Calculated properties

crystal & space group & case & theory & remark & result & experimental value \\
\hline
GeSn2 & P3m1 & - & DFT (r2SCAN) & without LO-TO splitting & ω_max(Γ) 225 1/cm & - \\
LiPd2Pt & No. 123 & - & HSEsol & - & calculated band gap 0.00 eV & - \\
PtSeBr2 & P21/m & - & DFT (LDA) & - & m_e* 0.47 m₀ & - \\
BaCdOSe & No. 186 & - & DFT (r2SCAN) & - & formation energy from the elements -1.89 eV per atom & - \\
CCr2N2Ti & No. 156 & - & BEEF-vdW & - & V/N 8.8 Å^3/atom & - \\
Co2NiPt5 & No. 139 & - & vdW-DF-cx & - & calculated band gap 0.00 eV & - \\
FrLuTe2 & P63/mmc & - & DFT (r2SCAN) & without LO-TO splitting & ω_max(Γ) 154 1/cm & - \\
PtPd2 & Cmcm & -3% uniaxial strain along [001] & DFT (r2SCAN) & - & density of electronic states g(E) within roughly 0.2 eV on either side of the Fermi level 1.766 states/eV per atom; E(ε) − E(0) 2.526 meV/atom; σ_uniaxial (tensile > 0) -1.829 GPa & - \\
Ge2STe & No. 8 & (100) plane strained biaxially by +1.5% & DFT (PBEsol) & - & V/N 23.1 Å^3/atom & - \\
Cd3ZnS2Te2 & P3m1 & at 4.5 GPa & DFT (PBEsol) & - & V/N 25.7 Å^3/atom & - \\
CsRbGeBr3Cl & I4mm & - & hybrid DFT (HSE06) & - & ρ_calc 3.546 g/cm^3; mean nearest-neighbour distance 2.942 angstrom; a-axis lattice constant 5.511 angstrom; c-axis lattice parameter 17.46 angstrom; average nearest-neighbor distance for bromine atoms 2.798 angstrom; average nearest-neighbor distance for chlorine atoms 2.603 angstrom & - \\
AuNi4Sn3 & No. 123 & - & r2SCAN+rVV10 & - & V/N 14.8 Å^3/atom & - \\
MgPb3Se4 & No. 123 & - & DFT (PBEsol) & - & V/N 26.8 Å^3/atom & - \\
KPoRb & No. 119 & - & DFT (PBEsol) & - & V/N 50.4 Å^3/atom & - \\
AlSiTe3 & No. 12 & - & rVV10 & - & calculated band gap 0.93 eV & - \\
C3GeSi3Sn & No. 38 & - & hybrid DFT (HSE06) & - & formation energy from the elements 0.27 eV per atom & - \\
Mn2PtSn & F-43m & - & DFT (r2SCAN) & not the ground state & net magnetization 2.12 μB/atom & - \\
CuAu-ordered AlGaN2 & - & - & DD-r2SCANH & - & calculated band gap 4.78 eV & - \\
C3HfTi2 & No. 71 & - & hybrid DFT (HSE06) & without LO-TO splitting & ω_max(Γ) 699 1/cm & - \\
scandium monotelluride & No. 129 & - & DFT (r2SCAN) & - & bulk resistivity × MFP, basal plane 14.33 10⁻¹⁶ Ω m²; c-axis resistivity–mean free path product 75.33 10⁻¹⁶ Ω m²; total energy with respect to the NiAs structure type 60.93 meV/atom & - \\
CaPPt3 & No. 107 & - & hybrid DFT (HSE06) & - & V/N 17.4 Å^3/atom & - \\
Ti & P6/mmm & -1.2% uniaxial strain along [1-100] & DFT (PBEsol) & without LO-TO splitting & ω_max(Γ) 225 1/cm & - \\
BaNb2O8Ti & No. 164 & - & MS0 & doubtful & harmonic mean of the directional hole effective masses 3.614 m₀ & - \\
BaBeCaSb2 & No. 36 & +1.6% biaxial (100) strain at constant perpendicular cell length & DFT (PBEsol) & - & minimum optical phonon frequency ω_min at the Γ point (imaginary modes negative) 52.92 1/cm & - \\
vanadium nitride & No. 189 & - & DFT (PBEsol) & - & formation energy from the elements -1.19 eV per atom & VN (Fm-3m): formation enthalpy -217 kJ/mol (298 K) \\
BaHfBi2 & R-3m & -2% biaxial strain in the (0001) plane & PET-OMat-S (machine-learned potential) & - & minimum optical phonon frequency ω_min at the Γ point (imaginary modes negative) 68.49 1/cm & - \\
AlSnTe3 & No. 162 & - & optB86b-vdW & - & formation energy from the elements -0.22 eV per atom & - \\
CsLiSnBr4Cl2 & C2 & - & DFT (r2SCAN) & without LO-TO splitting & ω_max(Γ) 293 1/cm & - \\
LiS2Y & No. 141 & - & r2SCAN+D3(BJ) & - & formation energy from the elements -2.22 eV per atom & - \\
AuK4P2Rb & No. 166 & - & PET-MAD-S 1.6+D3(BJ) (machine-learned potential) & without LO-TO splitting & ω_max(Γ) 310 1/cm & - \\
silicon & No. 11 & at 4 GPa & DFT (r2SCAN) & - & a-axis lattice constant 6.060 angstrom; unit-cell edge length b 3.794 angstrom; c-axis lattice parameter 8.955 angstrom; ρ_calc 2.349 g/cm^3; mean nearest-neighbour distance 2.306 angstrom; minimum distance from Si to its nearest neighbors 2.258 angstrom & Si (α) at ambient pressure: density 2.33 g/cm³ (298 K) \\
filled beta-cristobalite-type CsN2Ta & - & - & DFT (LDA) & - & V/N 21.4 Å^3/atom & - \\